Simulation summary

formula; symmetry; case; theory; remark; surface energy [J/m^2]; expt.
MnCo(100) slab; Pmma, orthorhombic; 9.7 Å film; HSE; doubtful: it includes the strain energy of another functional's geometry; 3.34; -
La3P2; R-3m; (11-20) surface, 8.3 Å film; WC; doubtful: it includes the strain energy of another functional's geometry; 1.09; -
RhPt₂(001) slab; I4₁/amd, tetragonal; 11.6 Å film; TM; doubtful: it includes the strain energy of another functional's geometry; 2.81; -
Mg3Zn2In; P4/mmm; (110) surface, 9.2 Å film; PET-OMat-S (machine-learned potential); -; 0.56; -
Sc₃PdO(100) slab; I4/mcm, tetragonal; 6.0 Å film; GGA-PBEsol; -; 1.47; -
Hf₂Zr₂N₃(110) slab; C2/m, monoclinic; 9.2 Å film; HSE; doubtful: it includes the strain energy of another functional's geometry; 2.43; -
cadmium monoxide (CdO); P6₃/m, hexagonal; (101̄0) face, 12.3 Å film; r²SCAN; -; 0.59; CdO (Fm-3m): mean surface energy = 0.5 J/m² (rough surface enthalpy from heat of dissolution of powder, heat of solution calorimetry)
Hf₂As(101̄0) slab; P6̄2m, hexagonal; 12.5 Å film; GGA-PBEsol; -; 1.61; -
CaPtSi(001) slab; P2₁3, cubic; 9.5 Å film; rMS-RPBEl; doubtful: it includes the strain energy of another functional's geometry; 1.26; -
HfZr₂TiN₄(112̄0) slab; P3m1, trigonal; 6.2 Å film; r2SCAN+SOC; doubtful: it includes the strain energy of another functional's geometry; 2.48; -
LaRuNAs(100) slab; P4/nmm, tetragonal; 8.1 Å film; PET-OMat-S (machine-learned potential); -; 1.16; -
NdScGe; I4/mmm; (001) surface, 7.9 Å film; GGA-PBEsol; -; 0.69; -
Fe₃Ni₇(100) slab; C2/m, monoclinic; 12.4 Å film; r²SCAN; -; 2.47; -
CaSc₄Ni₅(101) slab; P4/mmm, tetragonal; 12.4 Å film; BEEF-vdW; doubtful: it includes the strain energy of another functional's geometry; 1.65; -
ZnInAsSe; R3m; (11-20) surface, 12.5 Å film; r²SCAN; -; 0.45; -
barium zinc oxide (BaZnO₂); Pna2₁, orthorhombic; (110) face, 9.6 Å film; PET-OMAD-S (machine-learned potential); -; 0.68; -
RbAuSe(100) slab; Cmcm, orthorhombic; 6.8 Å film; HSE; -; 0.15; -
Sc₅RhPd₄(101) slab; P4/mmm, tetragonal; 12.8 Å film; SevenNet-0 (machine-learned potential); -; 1.29; -
stannite Cu₂HgGeS₄(100) slab; I4̄2m, tetragonal; 5.5 Å film; HSE12; doubtful: it includes the strain energy of another functional's geometry; 0.61; -
Pt₅Cu(100) slab; C2/m, monoclinic; 11.6 Å film; GGA-PBEsol; -; 2.13; -
SrAgIn₂(112̄0) slab; R3̄m, rhombohedral; 4.7 Å film; HSE; doubtful: it includes the strain energy of another functional's geometry; 0.62; -
Pd2Si; Fm-3m; (110) surface, 12.0 Å film; HISS; doubtful: it includes the strain energy of another functional's geometry; 1.07; -
Mg₂CdZnSe₄(100) slab; I4̄2m, tetragonal; 5.9 Å film; WC; doubtful: it includes the strain energy of another functional's geometry; 1.11; -
V₃CrMn(001) slab; Cmcm, orthorhombic; 4.0 Å film; DFT-LDA; doubtful: it includes the strain energy of another functional's geometry; 3.42; -
Ca5MgS6; C2/m; (010) surface, 5.9 Å film; r2SCAN+D4; -; 1.14; -
Mg5Rh4Ga2; P-1; (001) surface, 22.4 Å film; HISS; doubtful: it includes the strain energy of another functional's geometry; 1.74; -
Ti₂NbMo₃(010) slab; Amm2, orthorhombic; 6.5 Å film; GGA-PBEsol; -; 2.68; -
Li₃AlGa₂O₆(010) slab; Cm, monoclinic; 13.8 Å film; MACE-MPA-0 (machine-learned potential); -; 0.72; -
Fe₂PtPdNi₂(110) slab; P4/mmm, tetragonal; 5.6 Å film; r2SCAN+rVV10; -; 2.38; -
Li₂HgSiSe₄(100) slab; I4̄2m, tetragonal; 11.4 Å film; HSE; -; 0.40; -
Ta₂Nb₄CN₅(100) slab; C2/m, monoclinic; 16.9 Å film; r2SCAN+SOC; -; 2.60; -
Pt₃Cu₄(112̄0) slab; R3m, rhombohedral; 6.7 Å film; r2SCAN+D3(BJ); doubtful: it includes the strain energy of another functional's geometry; 2.50; -